Simulation summary

When IrB2 in Pmmn is calculated with r2SCAN, the ΔEf is -0.1 eV/atom.
We ran r²SCAN+rVV10 on In3Se in #166 and found that its C11 is 68.0 GPa, its C12 is 25.5 GPa, its C13 is 31.2 GPa, its C33 is 72.1 GPa, its C44 is 28.8 GPa and its C14 is 14.9 GPa.
When FePt9In2 in #123 is calculated with r2SCAN, the Fe–Pt nearest-neighbor distance is 2.72 Å, the shortest Pt–Pt bond length is 2.72 Å and the Pt–In nearest-neighbor distance is 2.81 Å.
When Ba2CuAsO in P21/m is calculated with r²SCAN+rVV10, the bulk elastic modulus is 57 GPa.
We ran r2SCAN on BaPdCuSi in R3m and found that its modulus of rigidity (G) is 25.6 GPa, its E-modulus is 68.1 GPa, its Poisson ratio is 0.33, its crystal density is 6.28 g cm⁻³, its bulk modulus B is 66.0 GPa and its universal anisotropic index is 2.1.
When K2Co3S4 in #69 is calculated with HSE06, the calculated minimum direct energy gap is 2.79 eV.
We ran r2SCAN on CsAgTcF6 in #163 and found that its ΔEf is -2.4 eV/atom.
When CoZn2Al6 in #189 is calculated with r2SCAN, the net spin moment is 0.0 Bohr magnetons per atom.
When Pd7CuSb2 in I4/mmm is calculated with r2SCAN, the reflectivity for light of wavelength 450 nm is 53 %, the reflectivity for light of wavelength 550 nm is 58 %, the reflectivity for light of wavelength 633 nm is 59 % and the reflectivity for light of wavelength 650 nm is 59 %.
When CdGaAlSe4 in #82 is calculated with r²SCAN+rVV10, the ΔEf is -0.8 eV/atom.
When LaScNi4Ga2 in #187 is calculated with r2SCAN, the lightness in the CIE L*a*b* color space is 77, the CIELAB red-green coordinate a* is -2, the b* value is 3 and the C*ab is 4.
We ran r²SCAN+rVV10 on Rb3Bi2NpTe6 in #12 and found that its separation of the two highest valence bands in the VBM spin channel is 0.08 eV.